Computed values

Formula & System & Functional & Remark & Result \\
\hline
step H$_2$* + Cl* → HCl* + H* on Ru(0001) with a preadsorbed Cl coverage of 6.9 nm⁻² & in-plane cell area 1.02 nm² & harmonic transition-state theory on rev-vdW-DF2 & this method missed its lab check on clean surfaces' barriers & lg(k$_f$/s⁻¹) at 200 °C, site-normalised, unit coverages -1.4; lg(k$_f$/s⁻¹) at 300 °C, site-normalised, unit coverages 0.4; lg(k$_f$/s⁻¹) at 400 °C, site-normalised, unit coverages 1.7 \\
surface reaction CH$_3$Br_ads → CH$_3$_ads + Br_ads on single-crystal Mo(111) & - & harmonic transition-state theory on optB88-vdW//rev-vdW-DF2 & the same calculation in rev-vdW-DF2 missed its lab check on barriers & log10 of the rate constant of the forward reaction in s⁻¹ at 200 °C 11.7; log10 of the rate constant of the forward reaction in s⁻¹ at 300 °C 11.9; log10 of the rate constant of the forward reaction in s⁻¹ at 400 °C 11.9; lg(k$_{rev}$/s⁻¹) at 300 °C, site-normalised, unit coverages -8.9; log10 of the reaction probability per incident gas molecule at 300 °C 0.0 \\